Formula & Space group & Case & Functional & N(E) within ~0.2 eV of E$_F$ [states/eV per atom] \\
\hline
Y$_2$Pd$_4$Sn & R-3m & - & r²SCAN & 0.436 \\
PtNiZn$_3$(001) & C2/c & thickness t = 8.6 Å & SG4 & 0.404 \\